## AlN(0001) slab with three F adatoms per four first-layer Al atoms, surface Al atom (bonded to 3 N; 2.0 Å below the adsorbate-free surface's top heavy atom) beside intact adsorbed acetylacetone (enol), coverage = 1.00/nm2
r2SCAN ΔSCF on r2SCAN+rVV10 geometries results
remark: its lab check passed, but had no case like this; the slab has an unscreened polarization field; the slab's own field lowers the top's lines by roughly 0.55 eV against the substrate's; its calibration, in a metal, may not carry over; a bond of the surface opens
Al 2p3/2 binding energy (referenced to the vacuum level of the adsorbate-free surface, calibrated to one measured line): 80.73 eV

## chlorinated alpha-Al₂O₃ (0001) with 5.1 terminal Cl per nm² plus 5.1 bridging OH per nm², surface Al atom (bonded to 3 O and Cl, and to O of the adsorbate; 1.8 Å below the adsorbate-free surface's top heavy atom) beside the adsorbed product of the step O-H* + AlMe2(OiPr) → O-AlMe(OiPr)* + CH4, coverage = 0.73/nm2
r2SCAN ΔSCF on r2SCAN+rVV10 geometries results
remark: its lab check passed, but had no case like this; its calibration, in a metal, may not carry over; the product may have lower forms
Al 2p3/2 binding energy (referenced to the vacuum level of the adsorbate-free surface, calibrated to one measured line): 81.72 eV